DFT results

1. BaCaGa4 in Immm: DFT (r2SCAN) unsigned quadrupole coupling constant (QCC) of Ca 0.273 MHz, frequency of the uppermost Ca NQR line 0.058 MHz, V_zz at the Ga nucleus 4.59 ×10²¹ V/m², η_Q(Ga) 0.17, unsigned quadrupole coupling constant (QCC) of Ga 19.0 MHz, frequency of the uppermost Ga NQR line 9.54 MHz